Simulation summary

a learned potential (on structures that it relaxed and DFT didn't) gives Pt$_{3}$GaGe$_{5}$ (Imm2) (ion: H, by: interstitial, directions: 1) a migration barrier for interstitial H along the easiest path, by a learned potential of 0.21 eV.